{"formula": "Zr2CN", "sg": "Fd-3m, cubic", "xc": "LDA", "density of states within about 0.4 eV of the Fermi energy [states/eV per atom]": 0.259}
{"formula": "NaLiBi2Se4", "sg": "P4mm, tetragonal", "xc": "PET-OMat-S (machine-learned potential)", "remark": "without LO-TO splitting", "highest-frequency Γ mode without LO–TO splitting [cm⁻¹]": 235}
{"formula": "AuPO2", "sg": "R-3m, rhombohedral", "xc": "PET-OMat-S (machine-learned potential)", "mean atomic volume [A^3/atom]": 13.4}
{"formula": "In2NP", "sg": "Pmc2_1, orthorhombic", "case": "-1% uniaxial deformation along [100]", "xc": "PBEsol", "mean atomic volume [A^3/atom]": 19.8}
{"formula": "VFeNiSi", "sg": "I-4m2, tetragonal", "xc": "PBE", "formation energy [eV per atom]": -0.39}
{"formula": "Zr3P2S3", "sg": "P-62m, hexagonal", "case": "-1.5% uniaxial deformation along [0001]", "xc": "PBEsol", "average transverse strain [%]": 0.190}
{"formula": "La2CoTiO6", "sg": "P4/mmm, tetragonal", "xc": "PW91+U", "total magnetic moment per atom [μB/atom]": 0.27}
{"formula": "Li2IrOsO6", "sg": "R-3, rhombohedral", "xc": "PET-OMat-S (machine-learned potential)", "mean atomic volume [A^3/atom]": 10.1}
{"formula": "Cd3ZnSe4", "sg": "P3m1", "xc": "PBEsol", "formation energy [eV per atom]": -0.57}
{"formula": "Ca4Ni6MoO16", "sg": "Fmm2, orthorhombic", "xc": "PBE+U", "mean atomic volume [A^3/atom]": 16.7}
{"formula": "HfGe4SiN8", "sg": "C2/m, monoclinic", "case": "-2.25% uniaxial deformation along [001]", "xc": "PBEsol", "me* [m₀]": 0.26}
{"formula": "Pb2ZrSnO6", "sg": "P4/mmm", "xc": "PBE", "mean atomic volume [A^3/atom]": 14.5}